Computed values

| crystal | system | theory | remark | transition level above valence band of amorphous In2O3 (+1/0) [eV] |
|---|---|---|---|---|
| O vacancy with added N near the amorphous HfO₂/amorphous In₂O₃ interface | 2.0 Å into the amorphous HfO2 from interface 1 | HISS | one site in one model; one charge is only metastable; includes a wider rearrangement of the stack; the same calculation in HSE06 missed its lab check | 3.17 |